| Formula | Symmetry | Functional | Smallest direct gap from quasiparticle self-consistent GW [eV] | measured |
|---|---|---|---|---|
| RhAsS | Pmn21 | QSGW | 1.56 | - |
| vacancy-ordered double perovskite Cs<sub>2</sub>SnCl<sub>6</sub> | - | QSGW | 6.42 | band gap 3.9 eV (vacancy-ordered double perovskite) |
| Ba<sub>3</sub>O(CO<sub>4</sub>) | C2/c | QSGW | 7.27 | - |
| MgIn<sub>2</sub>Se<sub>4</sub> | I-42m | QSGW | 2.93 | - |
| CsRbAu<sub>2</sub> | Fm-3m | QSGW | 3.38 | - |
| SrH2 | Fm-3m | QSGW | 6.52 | - |